| Formula | Symmetry | Case | Theory | Remark | Result |
|---|---|---|---|---|---|
| ZrNb2N3 | I4/mmm | - | PBE | - | cell parameter a 3.166 Å; unit-cell parameter c 13.50 Å; density 7.827 g/cm^3; average nearest-neighbor distance ⟨dNN⟩ 2.195 Å |
| B2AsSb | P3m1 | -1.6% biaxial strain in the (0001) plane | GW (G0W0@PBEsol) | - | calculated energy band gap 1.08 eV |
| Hg1 I1 P1 Zn1 | No. 25 | -2% biaxial strain in the (001) plane | PBEsol | doubtful | reciprocal of the direction-averaged inverse hole effective mass 0.336 m_0 |
| NaAu3S2 | C2/m | - | PBE | - | reciprocal of the direction-averaged inverse hole effective mass 1.874 m_0 |
| Cu3 Fe2 Ni5 | No. 123 | - | PBE | doubtful | unit-cell parameter c 13.32 Å |
| LiY2Si2 | P4/mbm | - | PBE | - | stiffness matrix element C33 122.3 GPa; stiffness matrix element C44 68.88 GPa; Poisson's ratio (Voigt–Reuss–Hill average) 0.218; longitudinal acoustic velocity (polycrystalline average) 5.945 km/s; polycrystalline shear wave velocity 3.571 km/s; Debye temperature ΘD from the average sound velocity 423.5 K |
| Ge1 Hf2 O8 Si1 | No. 160 | - | PBE | - | density 3.312 g/cm^3; average nearest-neighbor distance ⟨dNN⟩ 1.730 Å; cell parameter a 5.915 Å; unit-cell parameter c 29.08 Å; average distance from the Hf site to its 4 nearest neighbors 1.936 Å |
| Ga1 In1 P2 | No. 156 | +4.5% shear strain between [11-20] and [1-100] | CHGNet 0.3.0+D3(BJ) (machine-learned potential) | - | energy difference ΔE with respect to the unstrained lattice 1.209 meV atom⁻¹; shear stress 0.433 GPa |